Calculated properties

Task: estimate the DD-PBE0 on HSE06 geometries result for germanium at the aluminum position paired with magnesium at the aluminum position in wurtzite AlN (charge -1, spin 1/2, about C1 symmetry, nucleus: Al with 4 N at 1.84 to 1.90 Å, 3.22 Å from the atom with the most spin) (remark: this charge is never the stable one; the isotropic part lacks core polarization).
Answer: isotropic hyperfine parameter a for ²⁷Al 22.3 MHz and ²⁷Al dipolar hyperfine coupling b (A_∥ = a_iso + 2b) 2.13 MHz

Q: What does r2SCAN on HSE06 geometries give for Ta on Al's site in α-Al2O3 (R-3c) (charge 0, spin 1, about C3 symmetry, nucleus: Al with 6 O at 1.84 to 2.00 Å, 3.5 Å from the atom with the most spin, mean of 3 alike) (remark: the isotropic part lacks core polarization)?
A: The isotropic hyperfine parameter a for ²⁷Al is 9.92 MHz and the ²⁷Al dipolar hyperfine coupling b (A_∥ = a_iso + 2b) is 0.78 MHz.